Simulation summary

Within r2SCANh, SrBi12Sc10ZrO36 (space group P1) is found to have a mass per unit volume of 7.37 g/cm^3 and a signed distance to the hull of all other phases (positive above) of 43 meV per atom.
magnesium telluride (space group F4̄3m) was studied in r²SCAN, where its mass per unit volume equals 3.73 g/cm^3, its signed distance to the hull of all other phases (positive above) equals -524 meV per atom and its energy of cohesion equals 3.05 eV per atom. Experimentally, MgTe (phase not stated) has a cohesive energy of 571 kJ/mol (heats of formation). Experimentally, MgTe (wurtzite, P63mc) has a density of 3.86 g/cm³ (calculated (X-ray) density).
Within r²SCAN, RuNbO₄ (space group P4̄2₁m) is found to have a mass per unit volume of 6.43 g/cm^3 and an energy of cohesion of 6.14 eV per atom.
Na₂VCl₆ (space group R3̄) was studied in r2SCAN+rVV10, where its mass per unit volume equals 2.46 g/cm^3, its signed distance to the hull of all other phases (positive above) equals 20 meV per atom and its energy of cohesion equals 3.43 eV per atom.
K₂GaIO₆ (space group Fm3̄m) was studied in r²SCAN, where its mass per unit volume equals 5.24 g/cm^3, its signed distance to the hull of all other phases (positive above) equals 118 meV per atom and its energy of cohesion equals 3.51 eV per atom.
KBa2PCl2 (space group P63/mmc) was studied in r²SCAN, where its mass per unit volume equals 3.31 g/cm^3, its signed distance to the hull of all other phases (positive above) equals 21 meV per atom and its energy of cohesion equals 3.86 eV per atom.
Within r²SCAN, strontium pyrotantalate (space group Cmcm) is found to have a mass per unit volume of 6.99 g/cm^3, a signed distance to the hull of all other phases (positive above) of -11 meV per atom and an energy of cohesion of 6.91 eV per atom.
Within r²SCAN, Ba₄Sr₅Mn₈TiO₂₇ (space group R3̄m) is found to have a mass per unit volume of 5.51 g/cm^3, a signed distance to the hull of all other phases (positive above) of 54 meV per atom and an energy of cohesion of 5.43 eV per atom.
Mg₂Ti₃O₂N₃ (space group I4/mmm) was studied in r²SCAN, where its mass per unit volume equals 4.66 g/cm^3, its signed distance to the hull of all other phases (positive above) equals 46 meV per atom, its energy of cohesion equals 6.06 eV per atom and its total DOS at the Fermi energy equals 0.24 per eV per atom.
Ba₄SiN₄ (space group P4̄3n) was studied in r2SCAN+rVV10, where its mass per unit volume equals 6.12 g/cm^3, its signed distance to the hull of all other phases (positive above) equals 102 meV per atom and its energy of cohesion equals 4.58 eV per atom.
Zr₈Ge₂C₇ (space group P3̄m1) was studied in r²SCAN, where its mass per unit volume equals 6.67 g/cm^3, its signed distance to the hull of all other phases (positive above) equals 57 meV per atom, its energy of cohesion equals 7.15 eV per atom and its total DOS at the Fermi energy equals 0.26 per eV per atom.
Within r²SCAN, TiNi₂Pt (space group Cmcm) is found to have a mass per unit volume of 11.81 g/cm^3, a signed distance to the hull of all other phases (positive above) of -31 meV per atom, an energy of cohesion of 5.60 eV per atom and a total DOS at the Fermi energy of 0.15 per eV per atom.
Within r2SCAN+rVV10, HgCd₃In₈Se₁₆ (space group P4̄2m) is found to have a mass per unit volume of 5.64 g/cm^3, a signed distance to the hull of all other phases (positive above) of 4 meV per atom and an energy of cohesion of 3.14 eV per atom.
MoHgB (space group Imma) was studied in PBE0, where its mass per unit volume equals 11.91 g/cm^3 and its signed distance to the hull of all other phases (positive above) equals 281 meV per atom.
Within r²SCAN, Hf₂GaC (space group R3̄m) is found to have a mass per unit volume of 11.25 g/cm^3, an energy of cohesion of 6.56 eV per atom and a total DOS at the Fermi energy of 0.394 per eV per atom.
clinopyroxene CaNiGe₂O₆ was studied in r2SCAN+U, where its mass per unit volume equals 4.79 g/cm^3 and its signed distance to the hull of all other phases (positive above) equals 6 meV per atom.